{"formula": "BeRaCl4", "sg": "No. 88", "case": "gap: HSE06, wavelength: 589, thickness: 500", "xc": "r2SCAN+rVV10 with independent particles and HSE06's gap, where absorption reaches 1 per μm", "remark": "by direct transitions alone, 0.14 eV above the indirect gap", "optical absorption edge taken at α = 1 μm⁻¹ [eV]": 6.98}